DFT results

rhombohedral CaAl<sub>2</sub>TiO<sub>6</sub> (R32, rhombohedral) by r2SCAN meta-GGA -> ΔH<sub>f</sub> -3.20 eV per atom
tetragonal Hf<sub>2</sub>ZrSiO<sub>8</sub> (P-4m2, tetragonal) by DFT (PBE) (remark: doubtful: it includes the strain energy of another functional's geometry) -> ΔH<sub>f</sub> -2.99 eV per atom